Calculated properties

Crystal, Symmetry, Theory, Result
CaCu2Ge2, P4/nmm, r²SCAN, mean atomic volume 17 Å3/atom
orthorhombic WTa2Si6, "C222, orthorhombic", r²SCAN, CIELAB lightness L* 77; color coordinate a* 0.00; b* coordinate in CIELAB colour space -2; C*_ab 2
monoclinic C15H15NO, "P21, monoclinic", r²SCAN+rVV10, electron eff. mass (8° off the (100) normal) 3.5 m_0; electron effective mass m_e* along the b direction 4.7 m_0; electron effective mass at 8° from the c axis 5.8 m_0
orthorhombic TiGd2O5, -, r²SCAN, ΔE to next VB (same spin) 0.01 eV